DFT results

Within DFT-r2SCAN, a cadmium substitutional on sodium (Cd_Na) in NaMgSb (P4/nmm, No. 129) (6.25% Cd) (remark: doubtful: the moment doesn't fit the electron count, so bands are partly filled on this k-mesh) is found to have a cell spin magnetic moment of 0.750 μB and a highest spin moment of any atom of 0.196 μB.